{"compound": "rock-salt SiC", "space_group": "Fm-3m", "method": "DFT-r2SCAN", "remark": "doubtful: it includes the strain energy of another functional's geometry", "energy relative to the R3m structure [meV/atom]": 834.9}
{"compound": "hexagonal zinc sulfide", "system": "wurtzite starting geometry", "method": "DFT-PBE", "energy relative to the R3m structure [meV/atom]": 1.58}